{"compound": "MgZrCuAg", "space_group": "F-43m", "method": "HISS+SOC", "calculated band gap [eV]": 0.0}
{"compound": "hexagonal TiVS2Te2", "space_group": "P-6m2, #187", "method": "rVV10", "calculated band gap [eV]": 0.0}
{"compound": "W4TaN5", "space_group": "P-6m2", "method": "hybrid DFT (HSE06)", "calculated band gap [eV]": 0.0}
{"compound": "rhombohedral MgCN2", "space_group": "R-3m, #166", "method": "GW (G0W0 from PBEsol)", "calculated band gap [eV]": 6.2}
{"compound": "hexagonal MoN", "space_group": "P63/mmc, #194", "system": "(11-20) plane strained biaxially by +2.4%", "method": "HISS", "calculated band gap [eV]": 0.0, "experiment": "unstrained MoN (hexagonal, ordered, P63mc): band gap = 0 eV (a metal, no gap)"}
{"compound": "rhombohedral In3GaSe3S", "space_group": "R3m, #160", "method": "HSE06+D3(BJ)", "calculated band gap [eV]": 1.2}
{"compound": "tetragonal MgCdGe2Bi4", "space_group": "I-4, #82", "method": "DFT (r2SCAN)", "calculated band gap [eV]": 0.0}
{"compound": "CaLaPd6Au4", "space_group": "Immm", "method": "hybrid DFT (HSE06)", "calculated band gap [eV]": 0.0}
{"compound": "monoclinic SnSH2", "space_group": "Cm, #8", "method": "r2SCAN+rVV10", "remark": "doubtful: it relaxed to a cell whose proportions differ from the given one's by over 8%", "calculated band gap [eV]": 2.4}
{"compound": "Mg4Se3S", "space_group": "P63mc", "method": "hybrid DFT (HSE06)", "calculated band gap [eV]": 3.8}
{"compound": "cubic SrAg5", "space_group": "F-43m, #216", "method": "HISS", "calculated band gap [eV]": 0.0}
{"compound": "ScAl5N6", "space_group": "P-4m2", "system": "+1.6% biaxial strain in the (110) plane, other dimensions held", "method": "evGW@r2SCAN", "calculated band gap [eV]": 4.5}